First-principles data

Within DFT (r2SCAN), Li4CdN2 (R-3m) is found to have a mean electron effective mass of 0.61 electron masses.
Within DFT (r2SCAN), Pb5S3Te2 (C2/m) (remark: doubtful) is found to have a mean electron effective mass of 0.16 electron masses.
Mg2Si2PSbAs2 (C2) was studied in r2SCAN+rVV10, where its mean electron effective mass equals 0.30 electron masses.
Al3As2Sb (Cmc21) was studied in DFT-LDA, where its mean electron effective mass equals 0.18 electron masses.
Rb2NaP (P63/mmc) was studied in rSCAN, where its mean electron effective mass equals 0.16 electron masses.
AgYS2 (P-3m1) was studied in EV93, where its mean electron effective mass equals 0.65 electron masses.
Cs4Si2AsP3 (Cm) was studied in hybrid DFT (HSE06), where its mean electron effective mass equals 0.52 electron masses.
Within MVS, BiLi6Sb (Pmmn) ((2+2) SL) (remark: doubtful) is found to have a mean electron effective mass of 0.38 electron masses.